We ran HSE on RbNbI6 (R-3) (remark: doubtful: it includes the strain energy of another functional's geometry) and found that its formation energy is -0.85 eV per atom.
We ran r²SCAN on the (010) surface of Ga5PAs3Sb (Cm) (8.1 Å film) and found that its surface energy is 0.66 J/m².
When the (100) face of V2MoB4 (Immm) (t_film = 6.0 Å) is calculated with PET-OMat-S (machine-learned potential), the surface energy is 3.32 J/m².
When Ir4CuPd3 (C222) is calculated with GGA-PBEsol, the volume is 13.9 Å³ per atom.
When Pb2TiZrO6 (Pmm2) is calculated with GGA-PBEsol, the volume is 13.6 Å³ per atom.
We ran PBEsol+DMFT on Ti2BrCl3I2 (Pm) and found that its largest lasting moment of a d shell in the paramagnet is 0.575 μB, its largest instantaneous moment of a d shell is 1.461 μB and its mass enhancement of the quasiparticles is 1.648.
We ran GGA-PBEsol on the (100) face of LaSeCl (Pnma) (t_film = 7.5 Å) and found that its ionization potential is 5.61 eV.
When a neutral V(Se) center (site 3 of 4) in Hf3PtS4Se4 (Cm) (24 atoms per supercell, pure elements as reference) is calculated with HSE06+D3(BJ) (remark: doubtful: it includes the strain energy of another functional's geometry), the formation energy is 2.27 eV.
We ran GGA-PBEsol on Sc6IrAs2 (P-62m) and found that its elastic constant C33 is 130.3 GPa, its elastic constant C44 is 66.26 GPa, its Poisson's ratio (Hill average) is 0.293, its longitudinal speed of sound in a polycrystal is 5.167 km/s, its transverse speed of sound in a polycrystal is 2.795 km/s and its elastic Debye temperature is 344.5 K.
When the (110) face of ordered Ba1.5Ca0.5Mg (P4/mmm) (t_film = 9.0 Å) is calculated with PET-OMat-S (machine-learned potential), the surface energy is 0.29 J/m².
We ran N12 on a Zr(W) center in TiTa6W (Pm-3) (substituted fraction x = 1/4) (remark: doubtful: it includes the strain energy of another functional's geometry) and found that its substitution energy is 0.58 eV.
We ran r²SCAN on a neutral V(Zn) center in ScPt2Zn (I4/mmm) (32-atom supercell) and found that its mean outward shift of the defect site's first shell of neighbours is -0.025 Å and its largest shift of a host atom is 0.142 Å.
When Ba2Pt4InSn (P-3m1) is calculated with SevenNet-0 (machine-learned potential), the volume is 26.0 Å³ per atom.
We ran MACE-MPA-0 (machine-learned potential) on a Ge(In) center in LaInAl (P31m) (substituted fraction x = 1/9) and found that its substitution energy is -0.07 eV.
When a neutral V(Sr) center (12-fold site) in BaSr2Zn (P4mm) (32 atoms per supercell, pure elements as reference) is calculated with optB88-vdW (remark: doubtful: it includes the strain energy of another functional's geometry), the formation energy is 0.97 eV.
We ran SevenNet-0 (machine-learned potential) on the (11-20) face of Zr6AlO (R-3) (t_film = 4.2 Å) and found that its surface energy is 1.70 J/m².
When Sc4Ni4GaSi3 (P2/m) is calculated with r2SCAN+rVV10, the density of states within about 0.4 eV of the Fermi level is 0.639 states/eV per atom.
When Cs2Ni3Te4 (Fmmm) is calculated with GGA-PBEsol (remark: doubtful: the gap is so narrow that the bands may be inverted), the mean electron effective mass is 0.76 electron masses.
We ran HSE on a Zr(Ta) center in HfTaAg (P4/nmm) (substituted fraction x = 1/8) and found that its density of states within about 0.4 eV of the Fermi level is 0.641 states/eV per atom.
We ran r2SCAN+SOC on the (11-20) face of V2GaC MAX phase (t_film = 4.4 Å) and found that its work function is 4.20 eV.
When the (101) face of La5AgIn4 (P4/mmm) (t_film = 10.9 Å) is calculated with HSE, the density of states within about 0.2 eV of the Fermi level is 0.886 states/eV per atom.
We ran r2SCAN0 on wurtz-stannite MgCu2SiSe4 and found that its theoretical widest gap near the Fermi level is 3.159 eV and its theoretical gap between filled and empty levels is 3.159 eV.
We ran DFT-LDA on Se substituting for As in InGa3P2As2 (Amm2) (1 in 8) (remark: doubtful: it includes the strain energy of another functional's geometry) and found that its substitution energy is 0.23 eV.
When the (11-20) face of BiSF (P63mc) (t_film = 8.1 Å) is calculated with HISS, the ionization potential is 6.44 eV.
We ran GGA-PBEsol on a P(As) center in ordered InAs0.25Sb0.75 (P-1) (substituted fraction x = 1/4) and found that its density of states within about 0.4 eV of the Fermi level is 0.539 states/eV per atom.
We ran HISS on cryolite-type sodium hexafluorovanadate(III) (remark: doubtful) and found that its theoretical widest gap near the Fermi level is 5.313 eV.
When Cd substituting for Ni in InNiO3 (R3c) (1 in 8) is calculated with GGA-PBEsol, the theoretical gap between filled and empty levels is 0.000 eV.
We ran r²SCAN on Na2ThP2 (P-3m1) and found that its theoretical smallest direct gap is 1.956 eV.
We ran HSE on the (100) face of Zn2VO4 (C2/m) (t_film = 5.1 Å) and found that its electron affinity is 3.23 eV.
We ran HSEsol on MgZnSSe (Pm) and found that its energy of mixing from Zn2SSe and Mg2SSe in the Pmn21 structure is 13.64 meV/atom.
We ran GGA-PBEsol on bismuth pyrotitanate (C2/m) and found that its volume is 14.7 Å³ per atom.
We ran HSE on MgAl23N16As8 (P3m1) and found that its density of states within about 0.4 eV of the Fermi level is 0.059 states/eV per atom.